At the HISS level, Zn on Si's site in alpha-quartz SiO2 (space group P3221) (net spin 1 μB at charge -1 and 0 μB at charge -2) (remark: this method missed its lab check) shows an E(-/2-) - E_VBM of 3.85 eV and an E_CBM - E(-/2-) of 5.12 eV.
At the r²SCAN+rVV10 level, Se-substitutional Y in freestanding ML 1T-PtSe₂ (remark: the same atoms are lower as another defect; such values missed their lab check) shows an E(+/0) - E_VBM of 0.33 eV, an E_CBM - E(+/0) of 1.25 eV, a (+1/0) transition level referenced to vacuum of -5.62 eV, an E(0/-) - E_VBM of 0.82 eV, an E_CBM - E(0/-) of 0.75 eV and a (0/-1) transition level referenced to vacuum of -5.13 eV.